Calculated properties

When OsTlCl6 [R-3m] is calculated with MVS, the calculated VBM–CBM gap is 1.27 eV.
We ran HISS on Cs2Rb3LiF6 [C2] and found that its calculated VBM–CBM gap is 7.76 eV.